Simulation summary

hydroxylated m-HfO₂(-111) with 2.3 terminal OH, 2.3 bridging OH and 2.3 H₂O per nm², surface O atom (bonded to H and Hf, and to Si of the adsorbate; accepting an H bond from O, donating an H bond to Cl; 0.1 Å above the adsorbate-free surface's top heavy atom) beside reacted Si2Cl6 (split into Cl4Si2 (on O) and 2 × Cl (on Hf)), at a coverage of 0.76/nm²
functional: r²SCAN on r²SCAN+rVV10 geometries
remark: other products may be lower
Bader charge of O (ground state): -1.47 e
Bader charge of O (with the core hole, counting its charge): -0.92 e

monoclinic zirconia, Ta_Zr–Y_Zr, charge 0, atom: O with 1 Ta at 1.91 Å, 1 Zr at 2.19 Å and 1 Y at 2.23 Å, 1.9 Å from the defect
functional: DFT-r2SCAN
Bader charge of O (ground state): -1.25 e
change in the Bader charge of O (from the perfect crystal): 0.05 e

A-lanthanum oxide, Zr_La–Hᵢ, q = +2, 4-fold coordinated O site, host O–La bond lengths 2.37–2.45 Å
functional: DFT-r2SCAN
Bader charge of O (one atom 0.5 Å from the defect's centre): -1.37 e
Bader charge of O (one atom 2.4 Å from the defect's centre): -1.43 e
Bader charge of O (one atom 2.7 Å from the defect's centre): -1.36 e
Bader charge of O (one atom 2.8 Å from the defect's centre): -1.35 e
Bader charge of La (one atom 2.8 Å from the defect's centre): 2.09 e
Bader charge of O (one atom 3.1 Å from the defect's centre): -1.41 e

Ir(111), with a quarter layer of O in fcc hollows (2×2), surface O atom (bonded to Ir, and to Si of the adsorbate; 0.8 Å above the adsorbate-free surface's top heavy atom) beside reacted SiMe2Cl2 (split into C2H6ClSi (on Ir and O) and Cl (on Ir)), coverage 0.98 per nm²
functional: r²SCAN on r²SCAN+rVV10 geometries
remark: other products may be lower
Bader charge of O (ground state): -1.33 e
Bader charge of O (with the core hole, counting its charge): -0.84 e

pristine Co(0001), O atom (in CO; bonded to C) of the adsorbed product of the step Mo(CO)6 → Mo(CO)5* + CO*, at a coverage of 1.19/nm²
functional: r²SCAN on r²SCAN+rVV10 geometries
remark: the product may have lower forms
Bader charge of O (ground state): -1.08 e
Bader charge of O (with the core hole, counting its charge): -0.72 e
adsorbate's gain of Bader electrons with the core hole (which overstates the charge transfer): 0.97

a-InGaZnO₄ (6.9 OH/nm²), surface O atom (bonded to H and In, and to Hf of the adsorbate; 0.2 Å above the adsorbate-free surface's top heavy atom) beside the adsorbed product of the step O-HfCl3* + H2O → O-HfCl2(OH)* + HCl (earlier: HfCl4 binds at O-H and loses Cl as HCl), at a coverage of 0.86/nm²
functional: r²SCAN on r²SCAN+rVV10 geometries
remark: one small patch, and a learned potential made the glass; the surface is metastable, as it has a lower form; the product may have lower forms
Bader charge of O (ground state): -1.32 e
Bader charge of O (with the core hole, counting its charge): -0.83 e

In₂O₃(111) (bixbyite, hydroxylated, bridging OH: 3.4 nm⁻²), surface O atom (bonded to 3 In, and to Hf of the adsorbate; 0.7 Å below the adsorbate-free surface's top heavy atom; one of 2 alike) beside reacted HfCl4 (split into Cl3Hf (on In and O) and Cl (on In)), at a coverage of 0.56/nm²
functional: r²SCAN on r²SCAN+rVV10 geometries
remark: other products may be lower
Bader charge of O (ground state): -1.30 e
Bader charge of O (with the core hole, counting its charge): -0.83 e
range of the initial-state O 1s shifts over the like atoms (highest less lowest): 0.06 eV

MgO (space group Fm-3m), Pb on Mg's site, charge 0
functional: DFT-r2SCAN
Bader charge of O (mean over 6 atoms 2.3 Å from the defect's centre): -1.59 e
Bader charge of Mg (mean over 9 atoms 3.0 Å from the defect's centre): 1.67 e
Bader charge of Mg (mean over 6 atoms 4.3 Å from the defect's centre): 1.66 e

pristine Pd(111), O atom (bonded to C; O-C 1.14 Å; one of 3 alike) of intact adsorbed Mo(CO)6, at a coverage of 0.95/nm²
functional: r²SCAN on r²SCAN+rVV10 geometries
remark: at best metastable, as a reacted form is lower
Bader charge of O (ground state): -1.12 e

H-terminated Ge(100)-(2×1) (one H per dimer atom), O atom (in HO3Ru; bonded to Ru) of reacted RuO4 (split into GeHO3Ru (with GeH from the slab, on Ge) and O (on Ge)), at a coverage of 0.78/nm²
functional: r²SCAN on r²SCAN+rVV10 geometries
remark: other products may be lower; less sure, as electrons probably drifted into a level that the hole pulls down
Bader charge of O (with the core hole, counting its charge): -0.51 e
adsorbate's gain of Bader electrons with the core hole (which overstates the charge transfer): 0.80

clean NiSi(010) slab (Miller indices referred to the Pnma cell with b shortest), O atom (bonded to C; O-C 1.14 Å) of intact adsorbed Ni(CO)4, at a coverage of 0.89/nm²
functional: r²SCAN on r²SCAN+rVV10 geometries
remark: the thin slab distorts; the surface is metastable, as it has a lower form; partly dissociated, with a bond stretched by over 18%; at best metastable, as a reacted form is lower; a charge-transfer final state, so the main line may lie higher
Bader charge of O (with the core hole, counting its charge): -0.71 e
adsorbate's gain of Bader electrons with the core hole (which overstates the charge transfer): 0.97

bare cubic TaN(100), distorted, O atom (bonded to C; one of 2 alike) of intact adsorbed W(CO)6, coverage 0.65 per nm²
functional: r²SCAN on r²SCAN+rVV10 geometries
remark: the thin slab distorts; the surface is metastable, as it has a lower form; a lower magnetic state wasn't used
Bader charge of O (ground state): -1.14 e